Calculated properties

According to LAK + Landauer transport, Sc at the Σ7 (321)[-111] symmetric tilt grain boundary in bcc Mo (substituting for Mo, 2.69 solute atoms per nm²) (remark: the same calculation in r2SCAN missed its lab check on pure metals' clean boundaries; the solute changed the boundary's structure; may not be converged) has a specific resistance added to the clean boundary's of 0.176 fΩ m², a specific resistance of 0.977 fΩ m², a mean electron reflection probability of 52.8 % and a Landauer conductance per area of 0.5403 ×10¹⁵ S/m².
According to harmonic transition-state theory on r2SCAN+rVV10//rev-vdW-DF2, the reaction Si2Cl6* → 2 SiCl3* on Si-terminated tetragonal MoSi2(112) precovered with 3.2 PF3 per nm² (1.24 nm² cell) (remark: the same calculation in rev-vdW-DF2 missed its lab check on clean surfaces' barriers; an adsorbed state may be short-lived; a lower path may have been missed; only an estimate, as no saddle converged; may be too fast, as any rise to the separated fragments isn't counted) has a log10 of the forward rate constant in s⁻¹ (200 °C) of 6.0, a log10 of the forward rate constant in s⁻¹ (300 °C) of 7.0 and a log10 of the forward rate constant in s⁻¹ (400 °C) of 7.7.
At the rev-vdW-DF2 level, a single F atom bound to the Si-terminated tetragonal WSi₂(112) slab already carrying 12.1 O adatoms per nm² (periodic surface cell of 1.24 square nanometres) (remark: the surface itself rearranges; the layer rearranges into a higher form than its reference, and a lower one may exist; may include a further rebuilding of the surface) shows a net Bader charge on the adsorbate of -0.84 e, a work function change on adsorption of -0.19 eV and a highest harmonic wavenumber of the adsorbate of 707 cm-1.
According to PBEsol (partly with r2SCAN force constants) + T-matrix and Boltzmann transport, Ni at the Si position in 4H-silicon carbide in P6₃mc (4H polytype, hexagonal silicon site, q = -2, 2 unpaired spins, without phonon-carrier scattering, defect density 1e20 cm⁻³, orientation-averaged) (remark: the same calculation in r2SCAN missed its lab check on dopants that give free carriers; the defect's scattering is probably a little low; leaves out scattering by the defect's spin or reorientation; from a small supercell, whose images affect the defect strongly; the force constants are rough; sensitive to a small gap between the defect's levels) has a lattice thermal conductivity at 300 K (free paths limited by boundaries to 20 nm) of 22.2 W/(m K), a lattice thermal conductivity at 300 K (free paths limited by boundaries to 100 nm) of 41.0 W/(m K) and a lattice thermal conductivity at 300 K (free paths limited by boundaries to 1000 nm) of 54.8 W/(m K).
At the HSE06 on r2SCAN geometries level, an O atom (bonded to 3 In and 1 Ga at 1.97 to 2.22 Å) in amorphous In-Ga-Zn oxide (In:Ga:Zn = 3:2:1) (defect-free, quenched sample 4) (remark: such values missed their lab check; a learned potential made the glass) shows a quadrupole coupling C_Q of ¹⁷O of 2.45 MHz.
According to HSE06 ΔSCF, a Ge atom (bonded to 1 F at 1.76 Å, 2 Si at 2.37 to 2.44 Å and 1 Ge at 2.47 Å; bonded to the added F; 1.5 Å into the Si0.25Ge0.75 from the interface) at a Ge dangling bond (backed by two Si and one Ge) with added F (charge 0; 0.6 Å into the Si0.25Ge0.75 from the interface) in a stack of SiO2 on relaxed Si0.25Ge0.75(001) (remark: atoms' shifts narrowly missed their lab check; one small model of the interface; the alloy is an ordered stand-in) has a core-level Ge 2p binding-energy shift (relative to the same atom without the defect) of 0.63 eV.
At the RPBE on rescaled r2SCAN geometries level, an unsupported (110) film with a thickness of 1.14 nm, made of Cu (copper) in Fm3̄m (slab of 9 atomic layers, ordered F adlayer (5.5 atoms/nm²) on the top surface, 300 K, transport along [11̄0]) (remark: not checked against measurements) shows a ballistic conductance per width of 13.2 G₀/nm, a ballistic conductance per cross-sectional area of 0.875 ×10¹⁵ S/m², a ratio to the bulk's ballistic conductance per area of 0.783, a ratio to the bulk's conductivity (at the same constant relaxation time) of 0.600 and a ratio to the clean film's ballistic conductance (along the same crystal direction) of 0.766.
At the r2SCAN+rVV10 level, a surface Ge atom (bonded to 3 Ge, and to O of the adsorbate; 0.4 Å below the adsorbate-free surface's top heavy atom) beside the adsorbed product of the step MeOH → OMe* + H* (MeOH dissociates at a bond to H) on clean Ge(100)-p(2×2) surface with asymmetric dimers (surface coverage 0.78 nm⁻²) (remark: the product may have lower forms) shows a shortest bond length Ge-Ge of 2.47 Å, a longest bond length Ge-Ge of 2.49 Å and a bond length Ge-O (to the adsorbate) of 1.79 Å.
According to a collision-limit estimate on r2SCAN-D4//PBE0-D3(BJ), the gas-phase reaction Ga(SiCl3)Cl2 → GaCl2 + SiCl3 (remark: not checked against measurements) has a log10 of an upper bound on the high-pressure rate constant in s⁻¹ (400 °C) of -0.6.
At the transition-state theory on PBEsol level, a single Fe adatom on the Pd(111) surface (remark: the same calculation in r2SCAN+rVV10 missed its lab check on barriers) shows a rate per path of hopping in the easiest direction (25 °C) of 5.2e+09 s⁻¹, a rate per path of hopping in the easiest direction (100 °C) of 1.9e+10 s⁻¹ and a rate per path of hopping in the easiest direction (250 °C) of 8.3e+10 s⁻¹.
According to binary-encounter-Bethe (BEB) theory on G0W0 levels//ωB97X-D3(BJ), gaseous RhCp(CO)2 (name: dicarbonyl(cyclopentadienyl)rhodium) (remark: not checked against measurements) has a total electron-impact ionization cross section at 8 eV of 0.0853 Å², a total electron-impact ionization cross section at 10 eV of 0.748 Å², a total electron-impact ionization cross section at 12 eV of 2.04 Å², a total electron-impact ionization cross section at 15 eV of 4.23 Å², a total electron-impact ionization cross section at 20 eV of 8.96 Å² and a total electron-impact ionization cross section at 30 eV of 16.2 Å².
At the r2SCAN+rVV10 level, the band of the Hf-Cl stretch of Cl bonded to Hf (mixed with the antisymmetric Hf-O stretch of OH bonded to two Hf; 2 modes per cell) at the reacting site before the step O-HfCl3* + H2O → O-HfCl2(OH)* + HCl (earlier: HfCl4 binds at O-H and loses Cl as HCl) on amorphous HfO2 with 6.7 OH per nm² (1.2 nm² cell) (remark: not checked against measurements; one small patch, and a learned potential made the glass; less sure, as it couples to atoms that were held) shows an infrared intensity (per cell, field normal to the surface) of 42 km/mol.